Relaxed structures from a DFT study of the gas-phase reaction MoOF4 + cyclo[CH2SiH2CH2SiH2] → MoO(CH2SiH2CH2SiH2F)F3; second reactant: a molecular model of a carbosilane ring of two Si, surface modeled: a low-k organosilicate

They can include metastable forms and fragments. Learned potentials proposed many of the starting structures.

A free molecule (2 C, 4 F, 8 H, 1 Mo, 1 O and 2 Si atoms, singlet), relaxed in ωB97X-D3(BJ):
18
pbc="F F F"
Mo -0.322 2.145 -0.202
C -1.274 0.301 -0.632
H -2.329 0.57 -0.807
H -0.871 -0.059 -1.592
Si -1.156 -1.044 0.661
H -1.844 -2.251 0.122
H -1.846 -0.632 1.907
C 0.636 -1.502 0.996
H 1.003 -0.946 1.871
H 0.7 -2.58 1.222
Si 1.732 -1.137 -0.437
H 3.174 -1.333 -0.171
H 1.323 -1.872 -1.658
F 1.566 0.449 -0.801
F 0.111 1.395 1.449
F 1.316 3.011 -0.154
F -0.348 2.382 -2.031
O -1.57 3.103 0.257
